Calculated properties

Interstitial H in In3GaO6 in R-3 was studied in hybrid DFT (HSE06), where its transition level above valence band (+1/0) equals 2.97 eV and its transition level below conduction band (+1/0) equals 0.02 eV.